Compound & Space group & Case & Theory & Remark & Result \\
\hline
Ru₁₁Rh₃ intermetallic & P3m1 & Cu atom occupying a Rh lattice site (site 2 of 3), 16.7% Cu substitution & DFT-PBEsol & doubtful: the differences between the cells may be largely numerical noise or rounding & mean density of states in a window of roughly ±0.4 eV centred on E_F 0.916 states/eV per atom \\
Mg₅In₆Al intermetallic & Immm & neutral In vacancy (next to 1 Al, 4 In and 7 Mg), 36-site supercell, all Δμ = 0 relative to the elemental phases & DFT-HSE06 & doubtful: it includes the strain energy of another functional's geometry & formation energy 0.70 eV \\